Calculated properties

rev-vdW-DF2//r2SCAN+rVV10 run on otherwise H-passivated C(111) diamond surface, reaction CH3* → CH3(g) (desorption of a radical) at a surface C atom, neighbouring C capped by H, 0.88 nm² simulation cell (remark: not checked against measurements) finished: energy of desorption = 3.67 eV
r2SCAN+rVV10 run on GaN(0001) with H background coverage around the reaction site, reaction C2H5* → C2H5(g) (desorption of a radical) at a surface Ga atom, 0.75 ML H coverage, H on an adjacent Ga, 1.05 nm² surface cell (remark: not checked against measurements) finished: energy of desorption = 3.18 eV
rev-vdW-DF2//r2SCAN+rVV10 run on 4H-SiC(000-1) with all other sites capped by H, reaction NH2* → NH2(g) (desorption of a radical) at a surface C atom, neighbouring C capped by H, 0.98 nm² simulation cell (remark: not checked against measurements) finished: energy of desorption = 3.59 eV
HSE06-D3(BJ)//r2SCAN+rVV10 run on otherwise clean GaAs(001)-β2(2×4) surface, reaction H* → H(g) (desorption of a radical) at a surface As atom, a neighbouring As bears nothing, the dimer is a top one, 2.55 nm² cell (remark: not checked against measurements) finished: energy of desorption = 1.73 eV
r2SCAN+rVV10 run on AlN(0001) with H background coverage around the reaction site, reaction Cl* → Cl(g) (desorption of a radical) at a surface Al atom, 0.75 ML H coverage, H on an adjacent Al, 1.00 nm² surface cell (remark: not checked against measurements) finished: energy of desorption = 5.29 eV
r2SCAN+rVV10 run on otherwise H-terminated 4H-SiC(000-1) with bilayer steps, reaction Cl* → Cl(g) (desorption of a radical) at a surface Si atom at a step's edge, neighbouring Si capped by H, 2.62 nm² simulation cell (remark: not checked against measurements) finished: energy of desorption = 4.85 eV
HSE06-D3(BJ)//r2SCAN+rVV10 run on GaN(0001) with H background coverage around the reaction site, reaction Cl* → Cl(g) (desorption of a radical) at a surface Ga atom, 0.75 ML H coverage, H on an adjacent Ga, 1.05 nm² surface cell (remark: not checked against measurements) finished: energy of desorption = 4.76 eV
HSE06-D3(BJ)//r2SCAN+rVV10 run on otherwise clean GaAs(111)B-2×2, reaction Cl* → Cl(g) (desorption of a radical) at a surface As adatom, an adjacent As free of adsorbates, cell area 1.66 nm² (remark: not checked against measurements) finished: energy of desorption = 1.47 eV
rev-vdW-DF2//r2SCAN+rVV10 run on InP(001)-(2×2), H-covered, reaction H* → H(g) (desorption of a radical) at a surface P atom, 1 H/dimer, cell area 1.39 nm² (remark: not checked against measurements) finished: energy of desorption = 3.36 eV
HSE06-D3(BJ)//r2SCAN+rVV10 run on InN(0001) with H background coverage around the reaction site, reaction CH3* → CH3(g) (desorption of a radical) at a surface In atom, 0.75 ML H coverage, H on an adjacent In, 1.30 nm² surface cell (remark: not checked against measurements) finished: energy of desorption = 2.40 eV
HSE06-D3(BJ)//r2SCAN+rVV10 run on otherwise clean (110)-oriented GaSb surface, reaction H* → H(g) (desorption of a radical) at a surface Ga atom, an adjacent Sb free of adsorbates, cell area 1.58 nm² (remark: not checked against measurements; its electronic state is in doubt) finished: energy of desorption = 1.55 eV
HSE06-D3(BJ)//r2SCAN+rVV10 run on otherwise pristine GaP(001)-2×4 in the mixed-dimer model, reaction H* → H(g) (desorption of a radical) at a surface Ga atom, an adjacent P free of adsorbates, cell area 2.36 nm² (remark: not checked against measurements) finished: energy of desorption = 1.58 eV